Crystal  Space group  System  Functional  Remark  Result
OH on iridium(111) with a Me-amd precoverage of 2.5 per nm²  -  1.61 nm² cell, Me-amd: N,N'-dimethylacetamidinate  optB88-vdW//rev-vdW-DF2  the same calculation in rev-vdW-DF2 missed its lab check on clean surfaces  formation energy (against H2O(g) and H2(g)) 0.10 eV
clean (110) face of GaAs  -  neutral Bi atom on As's site, 1.35 nm² cell  r²SCAN+rVV10  -  Bader charge of the Bi atom (in the top atomic layer) -0.17 e; Bader charge of the Bi atom (in the second atomic layer) -0.34 e; Bader charge of the Bi atom (in the third atomic layer) -0.37 e; Bader charge of the Bi atom (in the fourth atomic layer) -0.35 e; Bader charge of the Bi atom (in the sixth atomic layer) -0.37 e
ZnInGaO4  #160  indium-site barium (Ba_In)  r2SCAN  -  distance from the Ba atom to its nearest neighbour, O (charge +1) 2.47 Å; displacement of the Ba atom from the lattice site (charge +1) 0.51 Å
α-AlF3(01-12), six-coordinated site  -  ligand transfer F* + AlH(CH3)2 → H* + AlF(CH3)2, which hands H to a top Al atom (originally bonded to 6 F), 1.92 nm² cell  transition-state theory on ωB97M-V//r²SCAN+rVV10  r2SCAN+rVV10 missed its lab check on barriers; a higher saddle may lie on the way; a lower path may exist; the products lie above the transition state  log10 of the rate constant of crossing the barrier in s⁻¹ (from the start of the path, 150 °C) 0.8; log10 of the rate constant of crossing the barrier in s⁻¹ (from the start of the path, 250 °C) 3.2; log10 of the rate constant of crossing the barrier in s⁻¹ (from the start of the path, 350 °C) 4.8
reaction TiCpCl3* → Ti(cyclo[CCHCHCHCH])Cl3* + H* on Si-terminated C54-TiSi2(111) precovered with 3.7 N(CH3)2 per nm²  -  1.36 nm² cell  rev-vdW-DF2  this method missed its lab check on clean surfaces' barriers; the layer rearranges into a higher form than its reference, and a lower one may exist  activation barrier from the adsorbed reactant 2.04 eV; energy of the transition state relative to the gas-phase reactant 1.40 eV; energy of the transition state less that on the clean surface, both relative to the gas 1.04 eV
amorphous InGaZnO_x (In/Ga/Zn molar ratio 2/1/1)  -  In atom (bonded to 5 O; 3.17 Å from the defect) at an O vacancy holding one H (charge -1; as H on metal; the missing O was bonded to 3 In and 1 Zn; nearest metals Zn at 1.7 Å, In at 1.9 Å, In at 2.0 Å, In at 2.4 Å and Ga at 3.7 Å)  LAK on r²SCAN geometries  such values missed their lab check, which had only other elements; a learned potential made the glass; it may ionize in a larger cell; metals trap two of the electrons, and in HSE06 such forms are almost never as stable as charge +1  quadrupole coupling C_Q of ¹¹⁵In -199 MHz
Ge(OH)3–OGe(OH)3 + H3O⁺(aq) (Ge–O acid hydrolysis, GeO2 cluster model)  -  no further explicit waters, etchant at 1 mol/L, associative path  ωB97M-V/C-PCM//B3LYP-D4  this method missed its lab check; with so few waters the barrier may be far off  Gibbs energy barrier at 25 °C (largest rise from the reactants or any minimum reached first) 47.4 kJ/mol; log10 of the Eyring rate per bond in s⁻¹ (25 °C, 1 mol/L of etchant) 4.5
solid Ti(iPr-amd)2Cl2  -  molecular crystal, space group P21/c, 8 formula units per primitive cell, hypothetical packing copied from the Zr analogue  rev-vdW-DF2  the crystal wasn't fully relaxed  mean Ti-Cl bond length 2.322 Å; mean Ti-N bond length 2.086 Å; shortest intermolecular Cl-H contact 2.55 Å; shortest intermolecular H-H contact 1.96 Å; shortest intermolecular C-H contact 2.67 Å
4H-SiC  -  carbon–silicon defect pair (C_Si–Si_C), 4H polytype, charge +1, Cs symmetry, local vibrational mode: the 2nd highest of 5, mostly of atoms other than the defect's C and Si, in a phonon gap  r2SCAN  less sure, as it changed much in a smaller cell  share of the mode's kinetic energy (on a C 1.65 Å from the defect's C) 0.43; share of the mode's kinetic energy (on a C 1.66 Å from the defect's C) 0.07; share of the mode's kinetic energy (on a C 1.67 Å from the defect's C) 0.07; share of the mode's kinetic energy (on the defect's C) 0.06
amorphous In-Zn oxide (In:Zn = 1:2)  -  In atom (bonded to 5 O at 2.09 to 2.20 Å), defect-free, quenched sample 3  HSE06 on r²SCAN geometries  such values missed their lab check, which had only other elements; a learned potential made the glass  quadrupole coupling C_Q of ¹¹⁵In 288 MHz
baddeleyite-type HfO2  -  iron interstitial (Fe_i), net spin 3 μB at charge +1 and 2 μB at charge 0  r2SCAN  the carrier changes its orbital on the way; one vibration describes it poorly; from an extrapolated curve; such barriers missed their lab check, and real ones can be far lower  classical capture barrier from the configuration-coordinate curves (electron capture at charge +1) 0.02 eV
La- and H-doped o-HfO2 (Pca2₁), La on 3.12% of cation sites and H on 1.56% of anion sites  -  stress-free, one quasi-random Hf31LaO63H cell  HSE06  not checked against measurements  mean optical permittivity 4.42